First-principles data

When a single Mo adatom on Cu(111) with a quarter monolayer of Cl is calculated with r²SCAN+rVV10 (remark: functionals disagree on its spin; the added element's arrangement is assumed), the nearest Cl neighbor distance in the transition-state geometry of the most favorable hop is 2.40 Å, the height h at the TS of the most favorable hop, above the top atom of the clean surface is 0.21 Å, the Bader charge at the transition state for the most favourable hop is 1.02 e and the absolute Hirshfeld spin moment of the adatom at the saddle point of the easiest hop is 3.17 μB.
When the reaction O-H* + O-Si(SiCl3)Cl2* → (O)2Si(SiCl3)Cl* + HCl (later ligand exchange; following O-H* + Si2Cl6 → O-Si(SiCl3)Cl2* + HCl; the grafted Si is bonded to one O of the surface; SiCl3 = trichlorosilyl) on Si(100)-(2×1), OH + H on every dimer, non-alternating (all OH on the same side of the dimer row) (slab model with a 1.18 nm² lateral cell) is calculated with RPBE//r²SCAN+rVV10 (remark: r2SCAN+rVV10 missed its lab check on barriers; may be largely strain), the activation barrier is 1.56 eV and the ΔE‡_rev (adsorbed products) is 0.37 eV.
When one B atom captured by the N monovacancy in tantalum(III) nitride (P-6m2) (B coordination: 6 Ta, incl. E<sub>f</sub>(V_N) vs. elemental N, B source: B<sub>2</sub>H<sub>6</sub>, H<sub>2</sub> released) is calculated with RPBE on rescaled r²SCAN geometries (remark: not checked against measurements), the solution energy E<sub>sol</sub> excluding zero-point energy is 2.31 eV and the solution energy E<sub>sol</sub> with r²SCAN ZPE is 2.01 eV.
We ran LDA on wurtzite GaN containing 33.3 at.% indium relative to total cations ((0001) film, +1% biaxial strain, one Ga<sub>32</sub>In<sub>16</sub>N<sub>48</sub> SQS) (remark: not checked against measurements) and found that its lattice parameter a is 3.301 Å and its cell length c is 5.280 Å.
We ran scalar-relativistic r²SCAN on an isolated pair of neutral V and Re atoms (lowest electronic state found, spin-unrestricted) and found that its 2M_S at R = 1.3 Å is 0.00, its 2M_S at R = 1.4 Å is 0.00, its 2M_S at R = 1.5 Å is 0.00 and its 2M_S at R = 1.6 Å is 0.00.
When Mo(CO)₆ adsorbed on W(110)-(2×1)-O with 0.5 ML O in threefold hollows (coverage 0.88 per nm², intact) is calculated with rev-vdW-DF2 (remark: at best metastable, as a reacted form is lower in r2SCAN+rVV10; a bond of the surface opens), the min. d(C–W), adsorbate C to surface W is 2.10 Å.
We ran r²SCAN + Boltzmann transport with a constant mean free path on HfSn (P2<sub>1</sub>3) (r2SCAN lattice parameters and atomic positions) (remark: this method missed its lab check; the lattice has imaginary phonons at 295 K in one or more functionals) and found that its ordinary Hall effect (OHE) coefficient at 295 K (weak field, negative for electrons) is 1.95 ×10⁻¹⁰ m³/C.
We ran harmonic transition-state theory on r²SCAN+rVV10//rev-vdW-DF2 on Mo(HF)NF<sub>2</sub>* → MoNF<sub>2</sub>* + HF* on the Mo/N-terminated β-Mo<sub>2</sub>N(001) surface (remark: the same calculation in rev-vdW-DF2 missed its lab check on barriers; a lower minimum than the products' lies just after the saddle) and found that its log10 k<sub>b</sub> (s⁻¹ per site, unit coverages) at 300 °C is 10.5.
When H at an interstitial site in amorphous In-Ga-Zn oxide (In:Ga:Zn = 1:1:4 at. ratio) (-1 charge state, OH with O bonded to Zn (2.00 Å) and In×2 (2.28/2.42 Å), d(H···O) = 2.3 Å to the next O) is calculated with r²SCAN (remark: a learned potential made the glass; this method's wavenumbers just missed their lab check), the harmonic O-H stretching frequency is 3517 1/cm, the oxygen–hydrogen bond length is 0.979 Å and the q<sub>Bader</sub>(H) is 0.59 e.
When the reaction [C5H4N]* + Mo(cht)(CO)3 → [C5H4N]Mo(cht)(CO)2* + CO (Mo(cht)(CO)3 = tricarbonyl(cycloheptatriene)molybdenum) at a full inhibitor layer of pyridine (bound by pyridine → C5H4N* + ½ H2; 4.6 per nm²) on bare Mo(110) (1.54 nm² cell, gas at 10 Pa) is calculated with transition-state theory on rev-vdW-DF2//r²SCAN+rVV10 (remark: not checked against measurements; a higher saddle may lie on the way; from a constrained structure, not a true saddle; with estimated vibrations), the log10 of the first-order rate constant for reaction of the adsorbed species, in s⁻¹, at 250 °C is -31.9.
When polar orthorhombic ZrO<sub>2</sub> doped with 6.25% Ce (cation-site basis), dopant-ordered by filling adjacent cation planes perpendicular to the Pca2_1 c axis in turn (mechanically free Zr<sub>30</sub>Ce<sub>2</sub>O<sub>64</sub> cell, single-domain switching by way of Pbcm, oxygen traversing the cation layers) is calculated with PBEsol (remark: the same calculation in r2SCAN+rVV10 missed its lab check; real films switch at far lower fields), the ideal coercive field from the steepest point of the switching energy profile, forward is 13.7 MV/cm and the ideal coercive field from the steepest point of the switching energy profile, backward is 13.7 MV/cm.
When P<sub>Si</sub> in beta-trisilicon tetranitride (charge 0, spin 1/2, about C1 symmetry, nucleus: Si with 4 N at 1.73 Å, 4.9 Å from the atom with the most spin) is calculated with HSE06 (remark: this charge is never the stable one; the isotropic part lacks core polarization), the Si-29 contact hyperfine constant is -35.2 MHz and the b(²⁹Si) (A∥ = a + 2b) is -1.86 MHz.